DFT results

DFT-r2SCAN gives an O atom (bonded to 3 In and 1 Ga; 3.40 Å from the defect) at interstitial H (charge -1; as a hydroxyl; nearest metals Ga at 2.5 Å, Ga at 2.6 Å, Ga at 2.9 Å, Ga at 3.0 Å and Zn at 3.2 Å) in amorphous mixed oxide of indium, gallium and zinc in the atomic proportions 1:2:1 (remark: such values missed their lab check; a learned potential made the glass; metals trap two of the electrons, and in HSE06 such forms are almost never as stable as charge +1) a quadrupole coupling C_Q of ¹⁷O of -2.61 MHz and a field-gradient asymmetry η of 0.83. optB88-vdW//rev-vdW-DF2 gives the reaction CH3C(CH2)C(CH3)CH3* → dmbd* + H* on Ru/Si-terminated CsCl-type RuSi(110) (dmbd: 2,3-dimethylbutadiene) (remark: the same calculation in rev-vdW-DF2 missed its lab check) an activation barrier from the adsorbed reactant of 0.70 eV. r2SCAN ΔSCF on HSE06 geometries gives a C atom (bonded to 4 Si at 1.74 to 1.85 Å; 2.2 Å from the defect's centre; 1.8 Å into the 4H-SiC from the interface at the Si face (0001) of 4H-SiC) at a C dangling bond (backed by three Si, a C adatom over a second-layer C) (charge 0; spin moment 1 μB; 0.4 Å into the amorphous SiO2 from the interface at the Si face (0001) of 4H-SiC) in a stack of 4H-SiC with a nitrided SiO2 dielectric on its polar faces (remark: atoms' shifts narrowly missed their lab check; one small model of the interface; the mean of any spin-split line) a core-level C 1s binding-energy shift (relative to the same atom without the defect) of 0.26 eV. DFT-HSE06 predicts that Ag on Pd's site in free-standing monolayer PdSe2 (pentagonal) (remark: such sites, shapes and spins missed their lab check) has a net spin moment (charge +1) of 0.0 μB, a distance from the Ag atom to its nearest neighbour, Se (charge +1) of 2.52 Å, a Bader charge of the Ag atom (charge +1) of 0.37 e, a net spin moment (charge 0) of 1 μB, a distance from the Ag atom to its nearest neighbour, Se (charge 0) of 2.59 Å and a Bader charge of the Ag atom (charge 0) of 0.38 e. RPBE//r2SCAN+rVV10 gives the reaction Al* + 3 F* + 3 H2(g) → Al vacancy + AlH3(g) + 3 HF(g) at a top Al atom (originally bonded to 5 F) on α-AlF3 (11-20) surface (1.39 nm² cell) (remark: r2SCAN+rVV10 missed its lab check on which materials etch) an overall reaction energy per atom removed of 7.03 eV. DFT-HSE06 gives the O_i–Si_Hf complex in ordered Hf0.5Zr0.5O2 (Pc, No. 7) (an ordered alloy, in its lowest form at each charge) (remark: not checked against measurements) a transition level above the valence band top at a hydrostatic volume change of -1.5% (0/-2) of 2.328 eV, a transition level above the valence band top at a hydrostatic volume change of +1.5% (0/-2) of 2.272 eV, a transition level above the valence band top at -2% biaxial strain in the (001) plane (0/-2) of 2.025 eV, a transition level above the valence band top at +2% biaxial strain in the (001) plane (0/-2) of 2.473 eV, a transition level above the valence band top at -1% strain under uniaxial stress along [100] (0/-2) of 2.269 eV and a transition level above the valence band top at +1% strain under uniaxial stress along [100] (0/-2) of 2.328 eV. rev-vdW-DF2 predicts that the AlHF adsorbate on the Al/Co-terminated CoAl(110) facet has a net Bader charge on the adsorbate of 0.57 e, a work function change on adsorption (one adsorbate per 0.91 nm²) of 0.43 eV and a highest harmonic wavenumber of the adsorbate of 1771 cm-1. HSE06 (partly with r2SCAN force constants) + T-matrix predicts that the point defect Ni_i in zincblende Ge0.5Si0.5 (ordered model, neutral) (remark: not checked against measurements; the real, disordered material conducts heat much less well; rough, as an atom is too loosely held to be harmonic) has a resonant phonon-scattering frequency of 1.6 THz. ωB97M-V//ωB97X-D3(BJ) predicts that the electron-induced dipolar dissociation of gaseous WCl2Br into Br⁻ and WCl2⁺ (remark: not checked against measurements) has a thermochemical threshold energy at 0 K of 8.55 eV. HSE06 (relaxed in HSE06) + transition-state theory with r2SCAN prefactors gives H_i in amorphous InGaZnO4 generated with a cooling rate of 3 K/ps (168-atom sample no. 2) (remark: a learned potential made the glass; the activation energy is too high, to judge by measurements) a log10 of the defect's diffusivity in cm²/s (charge +1, at 100 °C) of -18.6, a log10 of the defect's diffusivity in cm²/s (charge +1, at 200 °C) of -14.8, a log10 of the defect's diffusivity in cm²/s (charge +1, at 300 °C) of -12.4 and a log10 of the defect's diffusivity in cm²/s (charge +1, at 400 °C) of -10.6. r2SCAN+rVV10 predicts that an inhibitor layer of CF3COOH (bound by CF3COOH → C2OF3* + O* + ½ H2) on clean (110) surface of tungsten (1.48 nm² cell, 0.7 molecules per nm²) (remark: the first product reacted further) has a mean length of the O-W bonds to the surface of 2.10 Å, a mean length of the C-W bonds to the surface of 2.28 Å, a mean Bader charge of a molecule's largest adsorbed fragment of -1.49 e and a change in the cell's dipole moment from the uninhibited surface (positive if its positive end points outward) of -0.11 e Å. PBEsol ΔSCF on r2SCAN+rVV10 geometries gives a surface Al atom (bonded to 3 N, and to O of the adsorbate; level with the adsorbate-free surface's top heavy atom) beside intact adsorbed acetic acid on clean AlN(10-10) slab (coverage 1.08 per nm²) (remark: its lab check passed, but had no case like this; its calibration, in a metal, may not carry over; at best metastable, as a reacted form is lower) a core-level Al 2p3/2 binding energy (from the vacuum level of the adsorbate-free surface, calibrated to one measured line) of 77.97 eV. r2SCAN + SOC gives full-Heusler LiIrGa2 (remark: not checked against measurements) a ballistic conductance per area (across the (001) plane) of 0.859 ×10¹⁵ S/m², a ballistic conductance per area (across the (110) plane) of 0.857 ×10¹⁵ S/m², a ballistic conductance per area (across the (111) plane) of 0.869 ×10¹⁵ S/m² and a ballistic conductance per area (mean over all planes) of 0.863 ×10¹⁵ S/m². ωB97M-V//PBE0-D3(BJ) predicts that the gas-phase reaction SiMe2(OMe)2 + NH3 → SiMe2(NH2)(OMe) + MeOH (remark: not checked against measurements; the barrier from the reactants' complex may be much higher) has an activation enthalpy at 298 K (one step, from separated reactants) of 128.8 kJ/mol, a Gibbs energy of activation at 298 K and 1 bar (one step, from separated reactants) of 176 kJ/mol, a Gibbs energy of activation at 500 K and 1 bar (one step, from separated reactants) of 208 kJ/mol and a Gibbs energy of activation at 700 K and 1 bar (one step, from separated reactants) of 239 kJ/mol. TASK on r2SCAN geometries gives Bi-doped 4H-SiC (P6₃mc, 3.0×10²¹ cm⁻³, 6.25% of C sites substituted) (periodic array of neutral dopants, site beside 4 Si (hexagonal), at the undoped r2SCAN lattice, site symmetry 3m, no spin-orbit coupling) (remark: not checked against measurements; another form is close in energy, and other methods may prefer it; the valence band edge is ill-defined) a theoretical mean energy of the third-lowest minority-spin impurity band in the gap (above the valence band edge) of 2.00 eV, a theoretical bottom of the third-lowest minority-spin impurity band in the gap (above the valence band edge) of 1.76 eV, a theoretical top of the third-lowest minority-spin impurity band in the gap (above the valence band edge) of 2.52 eV, a filling of the third-lowest minority-spin impurity band in the gap of 29 %, a share on Bi of the third-lowest minority-spin impurity band in the gap of 34 % and a share on Bi's neighbors of the third-lowest minority-spin impurity band in the gap of 22 %. transition-state theory with Eckart tunneling on ωB97M-V//ωB97X-D3(BJ) predicts that the gas-phase ligand exchange Pt(CH3)2(cod) + SiH2Cl2 → Pt(CH3)(cod)Cl + SiH2ClCH3 (cod: 1,5-cyclooctadiene) (remark: not checked against measurements; part of the path wasn't followed, so the barrier may be higher) has a log10 of the rate constant in cm³ molecule⁻¹ s⁻¹ (100 °C, high-pressure limit) of -32.3, a log10 of the rate constant in cm³ molecule⁻¹ s⁻¹ (200 °C, high-pressure limit) of -28.9, a log10 of the rate constant in cm³ molecule⁻¹ s⁻¹ (300 °C, high-pressure limit) of -26.7 and a log10 of the rate constant in cm³ molecule⁻¹ s⁻¹ (400 °C, high-pressure limit) of -25.1.